HISS predicts that F_O in amorphous Ga-Zn oxide (Ga:Zn = 5:1) (O site, d(O–Ga) = 1.80, 1.83 Å and d(O–Zn) = 2.03 Å in the pristine structure, E_F = E_CBM, chemical potentials from ½F2 and ½O2) (remark: a learned potential made the glass; not checked against measurements; one site in one model; the ion has left its site, so it's more like an interstitial near a neutral vacancy) has a charged-state formation energy (q = -1) of -0.26 eV.